Simulation summary

Zr3Ni4Bi2Sb2 [Fmm2], V substituting for Zr (site 2 of 2), 1 in 9; r2SCAN+rVV10; calculated max. energy gap near E$_{F}$ 0.230 eV; calculated energy separation between the highest filled and lowest empty states 0.000 eV
trigonal Cd$_{6}$S$_{4}$SeTe [P3m1], $\mathrm{V_{Cd}}^{0}$ defect (site 1 of 6), relative to the pure elements, supercell of 36 atoms; r2SCAN+D3(BJ)-ATM (remark: doubtful: it includes the strain energy of another functional's geometry); formation enthalpy 4.19 eV
monoclinic NbHf$_{3}$Sc$_{2}$N$_{6}$ [C2/m], $\mathrm{C_{N}}$ defect (site 1 of 2), sublattice concentration 1/18; HSE12s; density of states within about 0.4 eV of the Fermi energy 0.214 states/eV per atom
rhombohedral Sn$_{2}$Zn$_{2}$LaMg$_{2}$ [R-3m]; MACE-MPA-0 (machine-learned potential); bulk modulus 51 GPa
trigonal Mo$_{2}$WTaC$_{4}$ [P3m1], $\mathrm{V_{Ta}}^{0}$ defect, relative to the pure elements, supercell of 32 atoms; r2SCAN meta-GGA; formation enthalpy 4.20 eV
trigonal Zn$_{3}$CdS$_{2}$Te$_{2}$ [P3m1], $\mathrm{As_{Te}}$ defect (site 1 of 2), sublattice concentration 1/8; r2SCAN+D4; substitution energy 1.00 eV
orthorhombic Li$_{2}$FrAs (010) [Pmmn], 17.6 Å slab; BLYP; IP 2.18 eV
monoclinic YCa$_{2}$SrSe$_{4}$ [P2/m], $\mathrm{Sr_{i}}^{0}$ defect, cell size N$_{atoms}$ = 32; r2SCAN meta-GGA; maximum host-atom displacement Δr$_{max}$ 2.456 angstrom
Ti8Ir2Ga [C2/m], (110) surface, 12.3 Å film; HSE06 hybrid DFT; density of states within about 0.2 eV of the Fermi energy 0.562 states/eV per atom
trigonal TiSiC$_{2}$ (11-20) [P3m1], 4.9 Å slab; r2SCAN meta-GGA; mean nearest-neighbor separation 1.865 angstrom; geometric slab thickness excluding atomic radii 3.447 angstrom; shortest interatomic distance 1.786 angstrom
tetragonal InCuHf$_{2}$ [I4/mmm]; PET-OMat-S (machine-learned potential); minimum optical phonon frequency ω$_{min}$ at the Γ point (imaginary modes negative) 91.94 cm⁻¹
LuAgTe2 [P-421m], (100) surface, 6.9 Å film; r2SCAN meta-GGA; calculated direct gap E$_{g}$,dir 1.830 eV